formula & case & theory & remark & Ru site-projected magnetic moment inside the PAW augmentation sphere, defect charge +5 [μB] & Ru site-projected magnetic moment inside the PAW augmentation sphere, defect charge +3 [μB] & Ru site-projected magnetic moment inside the PAW augmentation sphere, defect charge +1 [μB] & Ru site-projected magnetic moment inside the PAW augmentation sphere, defect charge -1 [μB] \\
\hline
normal spinel magnesium aluminate & Ru at an interstitial site (Ru$_\text{i}$) & r2SCAN meta-GGA & the spin is unsure; a lower state may be missing & 2.17 & 0.82 & 0.84 & 0.81 \\